Computed values

crystal  symmetry  theory  cell volume per atom [Å³/atom]
Y$_{2}$AuO$_{2}$  I4/mmm  optB88-vdW  17.8
Cd2Mg3ZnTe6  P1  DFT (PBEsol)  32.6